First-principles data

With GGA-PBE, we obtain for Al3Ga3N5As (Cm) (+2% biaxial strain in the (001) plane) a lattice constant a of 12.57 Å, a b-axis length of 3.364 Å, a lattice constant c of 7.767 Å, a density ρ of 4.577 g cm⁻³, an average nearest-neighbor distance of 1.999 Å and a shortest Ga–neighbor distance in the first coordination shell of 1.980 Å.

With DFT-LDA, we obtain for Ag2Ga2Se3Te (P3m1) (remark: doubtful: it includes the strain energy of another functional's geometry) a formation energy from the elements of -0.06 eV per atom.

Calculations on Sn3GeO8 (Pmm2) with rigid-ion Morse (force field) yield an average volume per atom of 11.3 Å3/atom.

With EAM (force field), we obtain for Al8MoTi3 (Imm2) (-2% uniaxial strain along [100]) an E_strained − E_unstrained of 0.837 meV atom⁻¹ and a stress along the uniaxial loading direction (positive for tension) of -0.800 GPa.

Calculations on ordered InGa0.5Al0.5Se3 (P-6m2) with PBE+D3(BJ)-ATM yield a formation energy from the elements of -0.46 eV per atom.

With GGA-PBE, we obtain for MoRe3O12 (Im-3m) a density ρ of 6.409 g cm⁻³, an average nearest-neighbor distance of 1.893 Å, a lattice constant a of 7.598 Å and a mean distance d_avg of the 6 nearest atoms from the Re site of 1.895 Å.

With MACE-MPA-0+D3(BJ) (machine-learned potential), we obtain for Cd3S2Se (P-3m1) a formation energy from the elements of -0.59 eV per atom.

Calculations on SnGeTe2 (Cm) with GGA-PBE yield an average volume per atom of 30.7 Å3/atom.